TmCo4B4 (P42/nmc): theory against experiment

### Lattice constant c
| source | value | notes |
|---|---|---|
| DFT (PBE) | 6.935 Å | calculated |
| lab | 6.98 Å | 298 K |

### Lattice constant a
| source | value | notes |
|---|---|---|
| DFT (PBE) | 4.986 Å | calculated |
| lab | 5.009 Å | 298 K |